Computed values

| Crystal | Space group | System | observed | Theory | Remark | Calculated bandgap energy [eV] |
|---|---|---|---|---|---|---|
| MoSSe | - | two-dimensional structure, under an in-plane biaxial strain of +1.5% | - | HSE06@PBE | - | 1.77 |
| BaMgOS | R3m | lattice fixed to that of SrMgOS | - | HSE06@PBE | - | 3.21 |
| L12 Ni3Pt | Pm-3m | - | - | rSCAN | - | 0.00 |
| AgTlTe | Pnma | +1.6% biaxial strain in the (001) plane | - | HSE06@PBE | - | 1.15 |
| RuIr | P-6m2 | biaxial ε∥ = -1%, (0001) plane | - | PBEsol | - | 0.00 |
| CSn3O8 | R3m | - | - | HSEsol | - | 2.01 |
| Ge3Si3N8 | P-6 | -2% uniaxial strain along [0001] | - | HSE06@PBE | - | 4.40 |
| KCuCl3 | Pm-3m | lattice fixed to that of KCdCl3 | - | WC | - | 0.00 |
| ordered W0.5Mo0.5 | Cmmm | uniaxial strain ∥ [001]: +1% | - | PBEsol | - | 0.00 |
| sphalerite (ZnS) | - | - | band gap = 3.6 eV (sphalerite) | GW (G0W0@PBE) | - | 3.13 |
| K3TaO8 | I-42m | -1.5% biaxial strain in the (001) plane | - | r2SCAN | - | 3.93 |
| ordered CdS0.5Se0.5 | Pm | -1.5% axial strain along [100] at fixed cross-section | - | HSE06@PBE | - | 1.64 |
| ordered Sc0.5Al0.5N | P4/mmm | - | - | PBE | - | 0.70 |
| TaVC | P-3m1 | - | - | PBEsol | - | 0.00 |
| Nb2SnC MAX phase | - | - | band gap = 0 eV (a metal, no gap) | PBE | - | 0.00 |
| ZrC | F-43m | lattice fixed to that of TiC | - | PBE | - | 0.23 |
| Mo3Co3Ge2Si | P-6 | - | - | r2SCAN | - | 0.00 |
| ordered TiS1.25Se0.75 | P3m1 | - | - | GFN1-xTB (tight binding) | doubtful: it relaxed to a cell whose proportions differ from the given one's by over 8% | 0.00 |
| SnHfSiO6 | P2 | +3% axial strain along [010] at fixed cross-section | - | LDA | - | 3.31 |
| anatase-type SnO2 | - | biaxial ε∥ = -3%, (100) plane | unstrained SnO2 (rutile, P42/mnm): band gap = 3.7 eV | GW (G0W0@PBE) | - | 3.64 |
| VOF | P21/c | -0.5% uniaxial strain along [001] | - | PBEsol | - | 0.00 |
| NbWSi4 | Amm2 | - | - | LDA | - | 0.00 |
| In6PAs2Sb3 | Cm | biaxial ε∥ = +1%, (100) plane | - | PBE | - | 0.00 |
| Ag2PbAsI | P3m1 | - | - | HSE06 | - | 0.82 |